Computed values

Formula; Symmetry; Case; Functional; Remark; Result
aqueous-phase reaction between SiF₂(NH₂)(NHSiH₃) and H₂O forming SiH₃(NH₂) and SiF₂(OH)(NH₂); -; 1 M in pure H2O, no dissociation, no explicit solvent waters; PBE0-D3(BJ)/SMD//B3LYP-D4; checked against only a few measurements; free-energy change ΔG from reactants to products at 25 °C -29.9 kJ/mol
Ru–Hg pair (neutral atoms, isolated); -; energies in the center-of-mass system, classical scattering by the repulsive branch of the lowest state identified; scalar-relativistic LDA; not checked against measurements; "transport cross-section σtr at E = 100 eV 5.41 Å²; transport cross-section σtr at E = 300 eV 3.52 Å²; transport cross-section σtr at E = 1000 eV 2.06 Å²; transport cross-section σtr at E = 3000 eV 1.16 Å²"
Mo(321) with adsorbed MoI₂; -; -; rev-vdW-DF2; some starts fell apart, so it may be short-lived; "nearest-neighbor distance from adsorbate Mo to surface Mo 2.42 angstrom; shortest I-Mo distance (adsorbate I, surface Mo) 2.87 angstrom; longest Mo-I bond length in the adsorbate 3.16 angstrom"
ZnO; -; Mo substituting for Zn, in the q = +4 charge state; hybrid DFT (HSE06); rough, as an atom is too loosely held to be harmonic; "minimum principal value of the onsite force-constant tensor Φii of the molybdenum atom 53.4 eV/Å²; on-site force constant of Mo along the intermediate principal axis 59.0 eV/Å²; maximum principal value of the onsite force-constant tensor Φii of the molybdenum atom 59.0 eV/Å²"
amorphous SiO₂ with 4.1 OH groups/nm²; -; S atom (bonded to O and Si of the surface) of adsorbed atomic S, adsorbed at an areal density of 0.69/nm²; HSE06 ΔSCF on r2SCAN+rVV10 geometries; "not checked against measurements; one small patch, and a learned potential made the glass; the surface is metastable, as it has a lower form; a bond of the surface opens"; S 2p3/2 CLS relative to S coordinated to 2 H in an isolated H₂S molecule -0.23 eV
a Si dangling bond (backed by two Si and one O) near the interface of SiO2 on Si(001); -; 1.2 Å into the Si from interface 1, total charge 0, reaction: Si• + H2 → Si-H + H; RPBE; "one path at one site in one model; the released atom ends up bonded, not free; the same calculation in HSE06 missed its lab check"; "forward energy barrier 0.91 eV; reverse barrier 1.14 eV; reaction energy -0.22 eV"
α-Al₂O₃; R3̄c; Au substituting for Al, most favourable atomic arrangement for each defect charge; DD-r2SCAN; not checked against measurements; "(−/2−) defect level above the top of the valence band 5.26 eV; d(ET − EV)/dp, -1/-2 level 19 meV/GPa; pressure dependence of the (-1/-2) level depth below EC, d(EC − ET)/dP 31 meV/GPa"
gaseous CoCl2(NMe3); -; name: dichloro(trimethylamine)cobalt; binary-encounter-Bethe (BEB) theory on Hartree-Fock orbitals with an ωB97M-V threshold; "not checked against measurements; Hartree-Fock's electronic state may differ from DFT's"; "total electron-impact ionization cross section at 10 eV 0.0870 Å²; total electron-impact ionization cross section at 12 eV 0.530 Å²; total electron-impact ionization cross section at 15 eV 2.41 Å²; total electron-impact ionization cross section at 20 eV 6.28 Å²; total electron-impact ionization cross section at 30 eV 12.1 Å²; total electron-impact ionization cross section at 50 eV 17.3 Å²"
GaInZnO₄; R3m; Ti interstitial; r2SCAN with HSE06 band edges + a polaron self-interaction correction; "a lower state may be missing; an unsure finite-size correction; the guest may have taken a host atom's site"; "ZPL energy for hole capture by the +3 charge state 2.07 eV; reorganisation energy λ for hole capture by a centre of charge +3 1.04 eV; mean phonon energy of the q → q + 1 hole-capture transition with q = +3 66 meV; Huang–Rhys factor S (lower bound, hole capture, q = +3) 15.8; classical nonradiative hole-trapping barrier (defect charge +3 before capture) 0.25 eV; FWHM at 300 K of the luminescence from hole capture by a centre of charge +3 0.67 eV"
BN; F-43m; C on N's site at the coherent twin boundary on (111), a rotation twin, charge -1; HSE06 on r2SCAN geometries; not checked against measurements; "dopant segregation energy at the site closest to the fault plane, taken from the side of the polar fault with the lower dopant energy, negative values meaning segregation is favored 0.045 eV; dopant segregation energy at the most favorable site near the fault, taken from the side of the polar fault with the lower dopant energy, negative values meaning segregation is favored -0.024 eV"
aqueous cleavage of the Si-Si bond of SiF-Si at a corner of a ten-atom cage cut from silicon and capped with H, as on a (111) face (a cluster model of silicon) by F⁻; -; microsolvated by 3 extra waters, 1 mol/L etchant, associative route, not the most favorable path found; r2SCAN-D4/SMD//B3LYP-D4; this method missed its lab check; overall free-energy barrier ΔG‡ (25 °C, largest climb from the reactants or any earlier minimum) 81.7 kJ/mol
gaseous Mo(C4H6)(CO)4⁻; -; rearranged, anion of: (butadiene)tetracarbonylmolybdenum; ωB97M-V//ωB97X-D3(BJ); -; spin multiplicity of the lowest electronic state 2